Calculated properties

* TiCrSi<sub>4</sub>C<sub>6</sub> (Pmm2): MACE-MPA-0 (machine-learned potential) shear modulus (Hill average) 105.3 GPa, Young's modulus (Hill average) 266.0 GPa, Poisson's ratio (Hill average) 0.263, longitudinal speed of sound in a polycrystal 9.549 km/s, transverse speed of sound in a polycrystal 5.414 km/s, elastic Debye temperature 807.0 K
* BaSrCdP<sub>2</sub> (Cmc2<sub>1</sub>): DFT (r2SCAN) volume 29 Å³ per atom
* WCo<sub>2</sub>Ni (P4/mmm): DFT (r2SCAN) lowest optical phonon at the zone centre (negative if imaginary) 136.7 cm⁻¹
* SrMn<sub>2</sub>Sb<sub>2</sub> (P-3m1): hybrid DFT (HSE06) (remark: not the ground state; doubtful: it relaxed to a cell whose proportions differ from the given one's by over 8%) lowest optical phonon at the zone centre (negative if imaginary) 64.36 cm⁻¹
* CaRh<sub>2</sub>GaSi (I4mm), at 5 GPa: DFT-PBEsol (remark: without LO-TO splitting) top optical phonon 395 cm⁻¹
* Ir<sub>2</sub>CuZn (P4mm): DFT (LDA) (remark: doubtful: it relaxed to a cell whose proportions differ from the given one's by over 8%) volume 13 Å³ per atom
* Cs<sub>4</sub>BeAs<sub>2</sub> (R-3m): BEEF-vdW volume 46 Å³ per atom
* MgZnCdGe<sub>3</sub>As<sub>6</sub> (P1): PET-OMat-S (machine-learned potential) energy of formation -0.1 eV per atom